compound, space group, theory, crystallographic density D_x [g/cm^3], decomposition energy ΔE_d (compound minus competing phases) [meV per atom], cohesive energy (E_coh) [eV atom⁻¹]
BeB2C4, Cm, r²SCAN, 2.30, 106, 6.67